Computed values

Compound; Space group; System; Theory; Remark; Defect formation energy [eV]
Ti₂AlN; P6₃/mmc, No. 194; neutral Al vacancy (V_{Al}), Al chemical potential set to that of the pure element; DFT-r2SCAN; not checked against measurements; 3.31